Calculated properties

Formula; Space group; Case; Functional; Remark; Result
Be3Zn3SeTe5; P3m1; gold atom occupying a beryllium lattice site (Au_Be) (site 1 of 3), 1-in-9 replacement; DFT-HSE06; -; "calculated widest gap near the Fermi level 1.826 eV; calculated gap between filled and empty levels 0.000 eV"
Y3Sn7; Cmmm; (100) surface, 8.7 Å film; r²SCAN+rVV10; -; surface energy 0.92 J/m2
W2Ru5Co; Amm2; neutral cobalt monovacancy (V_Co), 32-atom cell, chemical potentials of the pure elements; DFT-HSE06; doubtful: it includes the strain energy of another functional's geometry; formation energy 2.08 eV
KCr3O8; P-1; neutral chromium monovacancy (V_Cr) (4-fold site), simulation box of 36 atoms; DFT-PBEsol; doubtful: it relaxed to a cell whose proportions differ from the given one's by over 8%; "net spin moment of the cell 3 μB; largest spin moment on one atom 1.909 μB"
SrBi2O4; C2/m; barium atom occupying a strontium lattice site (Ba_Sr), 1-in-4 replacement; r²SCAN+D3(BJ)-ATM; -; "calculated widest gap near the Fermi level 3.147 eV; calculated gap between filled and empty levels 3.147 eV"
NbPtSi; Pnma; -; DFT (LDA); -; density of states within about 0.4 eV of the Fermi level 0.580 states/eV per atom
ordered Ta0.5Nb0.5Ge2; C2/m; -; PET-OMat-S (machine-learned potential); -; bulk modulus 132 GPa
Hf2TaAlC3; R3m; -; WC; -; density of states within about 0.4 eV of the Fermi level 0.362 states/eV per atom
CaTeO4; I41/a; neutral O vacancy, 24-atom cell; DFT-r2SCAN; -; "mean outward shift of the defect site's first shell of neighbours -0.205 Å; largest shift of a host atom 0.279 Å"
D03 Fe3Ga; Fm-3m; Pd substituting for Fe (next to 8 Fe), 1 in 24; DFT-r2SCAN; -; "lattice constant a 5.824 Å; mean distance from the doped site to its 8 nearest neighbours 2.569 Å; change in volume per atom 1.512 %"
Ba3Ru2NiO9; P-3m1; Ir substituting for Ru, 1 in 4; mBEEF; "not the ground state; doubtful"; "density of states within about 0.4 eV of the Fermi level 0.237 states/eV per atom; spin polarisation near the Fermi level 14.52 %; net spin moment of the cell 10.64 μB; largest spin moment on one atom 1.920 μB"
NbW3Se5Te3; P1; -; r²SCAN+rVV10; -; "lattice constant a 3.430 Å; lattice constant b 5.942 Å; lattice constant c 13.87 Å"
GaAl5P4As2; Cm; antimony atom occupying a phosphorus lattice site (Sb_P) (site 4 of 4), 1-in-12 replacement; HSE06@PBE; -; "calculated widest gap near the Fermi level 2.204 eV; calculated gap between filled and empty levels 2.204 eV"
MgAg6Al; P4/mmm; cadmium atom occupying an aluminum lattice site (Cd_Al), 1-in-4 replacement; DFT-r2SCAN; -; "lattice constant a 5.792 Å; lattice constant c 4.104 Å; mean distance from the doped site to its 12 nearest neighbours 2.932 Å; change in volume per atom 0.985 %"
In5AlAs6; C2; Ga substituting for Al, 1 in 4; r²SCAN+D3(BJ); doubtful: it includes the strain energy of another functional's geometry; substitution energy 0.37 eV
Zn2PAt(110) surface; I-42d; 8.5 Å thick layer; HSE12; -; electron affinity 3.24 eV
InBiO2; R-3m; Cd substituting for In, 1 in 7; HSE03; -; density of states within about 0.4 eV of the Fermi level 0.122 states/eV per atom
Y5PdIn4(110) surface; P4/mmm; 9.9 Å thick layer; DFT-HSE06; doubtful: it includes the strain energy of another functional's geometry; surface energy 0.95 J/m2
Hf2PtSe3Te3; -; S substituting for Se (site 2 of 3) in a sheet, 1 in 9; DFT-r2SCAN; -; electron affinity 4.47 eV
Ni2Ge; P6_3/mmc; -; r²SCAN+rVV10; -; density of states within about 0.4 eV of the Fermi level 0.546 states/eV per atom
InGa6As7; I-4m2; -; DFT-PBEsol; -; "calculated widest gap near the Fermi level 0.208 eV; calculated gap between filled and empty levels 0.208 eV"
ordered Sn0.4Ge0.6Se0.2Te0.8; R3m; -; r²SCAN+rVV10; -; mean electron effective mass 0.29 m_e
Fe5Co3PtNi; P4mm; -; HSEsol; -; net magnetic moment 2.29 μB/atom
PtAg2Cu3(11-20) surface; R3m; 6.8 Å thick layer; DFT-r2SCAN; -; density of states within about 0.2 eV of the Fermi level 0.365 states/eV per atom
A15 Nb3Ge; -; zinc atom occupying a niobium lattice site (Zn_Nb), 1-in-24 replacement; DFT-r2SCAN; -; substitution energy 0.38 eV
TaNb4VC3; P3m1; oxygen atom occupying a carbon lattice site (O_C) (next to 3 Nb and 3 V), 1-in-12 replacement; r²SCAN+rVV10; -; substitution energy -2.39 eV
ScPd4CuGa2; P4/mmm; neutral copper monovacancy (V_Cu), simulation box of 32 atoms; DFT-r2SCAN; -; "mean outward shift of the defect site's first shell of neighbours -0.019 Å; largest shift of a host atom 0.024 Å"
monoclinic AlNbO4; C2/m; hafnium atom occupying an aluminum lattice site (Hf_Al), 25% Hf-doped; PBEsol+DMFT; -; "largest lasting moment of a d shell in the paramagnet 0.762 μB; largest instantaneous moment of a d shell 1.510 μB"
BaZnO2(100) surface; Pna2_1; 6.3 Å thick layer; GAM; -; calculated band gap 1.91 eV
MoMnFeAl(110) surface; F-43m; 4.1 Å thick layer; PBEsol+SOC; -; calculated band gap 0.00 eV
CoSn2; -; (100) film, about 13 Å thick, with Ge for the outermost Sn; DFT-r2SCAN; -; density of states within about 0.2 eV of the Fermi level 0.588 states/eV per atom
KCdFBr2; P2_1/m; -; DFT-HSE06; -; calculated band gap 4.47 eV